Within r2SCAN+SOC, a neutral indium-site vacancy (site 2 of 2) in GaIn6Ca in P4/mmm, tetragonal (32-atom cell, from the pure elements) is found to have a formation enthalpy of 0.58 eV.

Within PBEsol, a neutral silver-on-zinc antisite defect (next to 2 Ag, 1 La and 11 Zn) in Zn10Ag2La in P-1, triclinic (26-atom cell, from the pure elements) is found to have a formation enthalpy of 0.11 eV.

A neutral lutetium-on-rhodium antisite defect in Rh2Lu Laves phase (24-atom cell, Lu-rich) was studied in r2SCAN, where its formation enthalpy equals 0.15 eV.

Within r2SCAN, a neutral Hf vacancy in HfTiSb in P4/nmm (24-atom cell, from the pure elements) is found to have a formation enthalpy of 1.78 eV.

A neutral aluminum-on-cobalt antisite defect (8-fold site) in Al2Co3Ir2Ti in P-4m2, tetragonal (32-atom cell, from the pure elements) was studied in r2SCAN, where its formation enthalpy equals -1.72 eV.

Within PBEsol, a neutral vanadium-site vacancy in NiSe2V2O10 in P-1, triclinic (30-atom cell, from the pure elements) is found to have a formation enthalpy of 11.61 eV.

A neutral S-on-Sn antisite (site 1 of 3) in Pb2Sn3HgS6 in P1 (36-atom cell, from the pure elements) was studied in PBEsol, where its formation enthalpy equals 1.09 eV.

Within SCAN+rVV10, a neutral magnesium-on-lanthanum antisite defect in double perovskite La2MgGeO6 (30-atom cell, from the pure elements) (remark: doubtful: it includes the strain energy of another functional's geometry) is found to have a formation enthalpy of 6.06 eV.

Within MACE-MPA-0+D3(BJ) (machine-learned potential), a neutral gallium-site vacancy (next to 4 As) in Ga2InN2As in P3m1, trigonal (48-atom cell, from the pure elements) is found to have a formation enthalpy of 0.54 eV.

A neutral nickel-site vacancy in Cu2Au4Ni in I4/mmm, tetragonal (28-atom cell, from the pure elements) was studied in PET-OMat-S (machine-learned potential), where its formation enthalpy equals 0.49 eV.

A neutral copper-site vacancy in CuAg7 in Cmmm, orthorhombic (32-atom cell, Ag-rich) was studied in LDA (remark: doubtful: it includes the strain energy of another functional's geometry), where its formation enthalpy equals 1.23 eV.

A neutral fluorine-site vacancy in kononovite (MgNaSO4F) (32-atom cell, from the pure elements) was studied in PBEsol, where its formation enthalpy equals 6.68 eV.

A neutral scandium-on-copper antisite defect in Cu2NiIrSc4 in R-3m, rhombohedral (32-atom cell, from the pure elements) was studied in r2SCAN, where its formation enthalpy equals 1.56 eV.

A neutral zinc-on-gallium antisite defect in Ga4ZnIr in I4/mcm, tetragonal (24-atom cell, from the pure elements) was studied in TM (remark: doubtful: it includes the strain energy of another functional's geometry), where its formation enthalpy equals 0.48 eV.

Within PBEsol, a neutral palladium-site vacancy (site 1 of 2) in Pd6FeHf in P63/mmc, hexagonal (32-atom cell, from the pure elements) is found to have a formation enthalpy of 1.90 eV.

Neutral interstitial oxygen in IrWNbO9 in P3, trigonal (36-atom cell, from the pure elements) was studied in LDA (remark: doubtful: it includes the strain energy of another functional's geometry), where its formation enthalpy equals 0.45 eV.